cobalt in #225, free-standing [110] NW (diameter 0.46 nm), longitudinal transport at 300 K, 4 atoms per period
functional: PBEsol
remark: not checked against measurements
ballistic conductance: 4.38 G₀
ballistic conductance per cross-sectional area: 2.00 ×10¹⁵ S/m²
ratio to the bulk's ballistic conductance per area: 1.20
ratio to the bulk's conductivity (at the same constant relaxation time): 1.20
share of the ballistic conductance in the majority spin channel: 34 %

tantalum mononitride in #187, free-standing [2-1-10] NW (diameter 0.75 nm), longitudinal transport at 300 K, one 12-atom Ta6N6 unit per period
functional: r2SCAN
remark: not checked against measurements; magnetic here, unlike the bulk, perhaps spuriously; functionals differ widely on its moments
ballistic conductance: 3.32 G₀
ballistic conductance per cross-sectional area: 0.584 ×10¹⁵ S/m²
ratio to the bulk's ballistic conductance per area: 16.3
ratio to the bulk's conductivity (at the same constant relaxation time): 17.7
share of the ballistic conductance in the majority spin channel: 43 %

nickel monosilicide in #62, free-standing [001] NW (diameter 1.07 nm), longitudinal transport at 300 K, one 42-atom Ni21Si21 unit per period
functional: r2SCAN
remark: not checked against measurements; partly reconstructed from the ideal cut
ballistic conductance: 4.04 G₀
ballistic conductance per cross-sectional area: 0.349 ×10¹⁵ S/m²
ratio to the bulk's ballistic conductance per area: 0.694
ratio to the bulk's conductivity (at the same constant relaxation time): 0.228

CoSi in P213, free-standing 0.43 nm diameter [100] nanowire, 6 atoms per repeat, as Co3Si3, 300 K, current along the wire
functional: RPBE on rescaled r2SCAN geometries
remark: not checked against measurements; partly reconstructed from the ideal cut; functionals differ widely on its moments
ballistic conductance (Fermi level shifted by -0.2 eV): 1.62 G₀
ballistic conductance (Fermi level shifted by -0.1 eV): 1.99 G₀
ballistic conductance (Fermi level shifted by +0.1 eV): 2.22 G₀
ballistic conductance (Fermi level shifted by +0.2 eV): 2.77 G₀

ruthenium aluminide in #221, free-standing [110] NW (diameter 0.49 nm), longitudinal transport at 300 K, one 6-atom Al3Ru3 unit per period
functional: PBEsol on rescaled r2SCAN geometries
remark: not checked against measurements; partly reconstructed from the ideal cut; functionals differ widely on its moments; its moments gain little, and may vanish with more k-points
ballistic conductance: 1.19 G₀
ballistic conductance per cross-sectional area: 0.491 ×10¹⁵ S/m²
ratio to the bulk's ballistic conductance per area: 0.358
ratio to the bulk's conductivity (at the same constant relaxation time): 0.190
share of the ballistic conductance in the majority spin channel: 56 %

ruthenium metal in #194, free-standing [10-10] NW (diameter 1.15 nm), longitudinal transport at 300 K, 36 atoms per period
functional: r2SCAN
remark: not checked against measurements; magnetic here, unlike the bulk, perhaps spuriously; functionals differ widely on its moments
ballistic conductance (Fermi level shifted by -0.2 eV): 8.77 G₀
ballistic conductance (Fermi level shifted by -0.1 eV): 8.11 G₀
ballistic conductance (Fermi level shifted by +0.1 eV): 7.92 G₀
ballistic conductance (Fermi level shifted by +0.2 eV): 8.50 G₀

MoSi2 in I4/mmm, free-standing 1.65 nm diameter [100] nanowire, 51 atoms per repeat, as Mo17Si34, 300 K, current along the wire
functional: RPBE on rescaled r2SCAN geometries
remark: not checked against measurements; functionals differ widely on its moments; its moments gain little, and may vanish with more k-points; the k-mesh may miscount a channel
ballistic conductance (Fermi level shifted by -0.2 eV): 8.61 G₀
ballistic conductance (Fermi level shifted by -0.1 eV): 8.40 G₀
ballistic conductance (Fermi level shifted by +0.1 eV): 7.36 G₀
ballistic conductance (Fermi level shifted by +0.2 eV): 7.07 G₀

CuAl2 in I4/mcm, free-standing 1.48 nm diameter [100] nanowire, 72 atoms per repeat, as Al48Cu24, 300 K, current along the wire
functional: r2SCAN
remark: not checked against measurements; partly reconstructed from the ideal cut; the k-mesh may miscount a channel
ballistic conductance: 11.6 G₀
ballistic conductance per cross-sectional area: 0.522 ×10¹⁵ S/m²
ratio to the bulk's ballistic conductance per area: 0.562
ratio to the bulk's conductivity (at the same constant relaxation time): 0.330